First-principles data

[PBE+D3(BJ)] VSnSe4 [P-3m1]: energy of formation = -0.44 eV/atom
[r²SCAN] Ta3SnTe6 [P6_3/mcm] (remark: doubtful: it includes the strain energy of another functional's geometry): energy of formation = -0.32 eV/atom
[PBEsol] ordered MgS0.75Te0.25 [P3m1]: energy of formation = -1.22 eV/atom
[PET-MAD-S 1.6 (machine-learned potential)] 27R-SiC [R3m]: energy of formation = -0.34 eV/atom; vs observed: SiC (cubic, beta, F-43m): formation enthalpy = -65.3 kJ/mol (298.15 K)
[r²SCAN] SnHfSi2O8 [Pmmm] (remark: doubtful: it includes the strain energy of another functional's geometry): energy of formation = -2.62 eV/atom
[LDA] Cd3B2Sn3C2 [P-6m2] (remark: doubtful: it includes the strain energy of another functional's geometry): energy of formation = 0.98 eV/atom
[revPBE] NiHfO3 [R3c] (remark: doubtful: it includes the strain energy of another functional's geometry): energy of formation = -2.33 eV/atom
[LAK] AlNbO4 [I4_1/a] (remark: doubtful: it includes the strain energy of another functional's geometry): energy of formation = -3.01 eV/atom
[r²SCAN] SnZnO2 [P4mm] (remark: doubtful: it includes the strain energy of another functional's geometry): energy of formation = -1.24 eV/atom
[r²SCAN] HfTa3Si2Ge2 [Pm]: energy of formation = -0.33 eV/atom
[PET-OMat-S (machine-learned potential)] Pb2Cd2SnTe5 [R3m]: energy of formation = -0.33 eV/atom
[r²SCAN] InAl2AsBi2 [Cm]: energy of formation = -0.16 eV/atom
[PBE+rVV10L] FePtNi [Imm2] (remark: doubtful: it includes the strain energy of another functional's geometry): energy of formation = -0.16 eV/atom
[r²SCAN+rVV10] tetragonal BaTiO3 [P4mm]: energy of formation = -3.54 eV/atom; vs observed: formation enthalpy = -1659.8 kJ/mol (298 K)
[PET-OMat-S (machine-learned potential)] MnRu2Al [I4/mmm]: energy of formation = -0.40 eV/atom
[SevenNet-0 (machine-learned potential)] MgZnGe4O10 [Amm2]: energy of formation = -1.75 eV/atom
[PW91] GeTaCSn [Pmm2] (remark: doubtful: it includes the strain energy of another functional's geometry): energy of formation = 0.54 eV/atom
[PET-OMat-S (machine-learned potential)] Ge4SSeTe2 [Pm] (remark: doubtful: it includes the strain energy of another functional's geometry): energy of formation = -0.14 eV/atom
[MACE-MPA-0 (machine-learned potential)] Al5P2As2Sb [I-4m2]: energy of formation = -0.45 eV/atom
[r²SCAN] Y2HgP2Br2 [R3m]: energy of formation = -1.30 eV/atom
[r²SCAN] In2NiAg [F-43m]: energy of formation = 0.20 eV/atom
[SCAN] Pb3HgVP4 [P-43m] (remark: doubtful: it includes the strain energy of another functional's geometry): energy of formation = 0.18 eV/atom
[LDA] Cu2GaAlO4 [P-3m1] (remark: doubtful: it includes the strain energy of another functional's geometry): energy of formation = -1.92 eV/atom
[PBE] Cd2SeTe [P-4m2]: energy of formation = -0.53 eV/atom
[MS2] Ti3Mo3C2N4 [P3m1] (remark: doubtful: it includes the strain energy of another functional's geometry): energy of formation = -0.78 eV/atom
[MACE-MPA-0 (machine-learned potential)] Mo3Zr2N5 [R-3m]: energy of formation = -0.76 eV/atom
[PBE] Zr2TiC3 [P-3m1]: energy of formation = -0.86 eV/atom
[PBEsol] WReS4 [P-6m2] (remark: doubtful: it includes the strain energy of another functional's geometry): energy of formation = -0.63 eV/atom
[r²SCAN] Li2TaNbO6 [R-3] (remark: doubtful: it includes the strain energy of another functional's geometry): energy of formation = -2.90 eV/atom
[LDA] Ga2Al2AsSb3 [R3m] (remark: doubtful: it includes the strain energy of another functional's geometry): energy of formation = -0.18 eV/atom
[WC] MgAlSi [P4/nmm]: energy of formation = -0.05 eV/atom
[PET-OMat-S+D3(BJ) (machine-learned potential)] Ga2SeS [P-6m2]: energy of formation = -0.63 eV/atom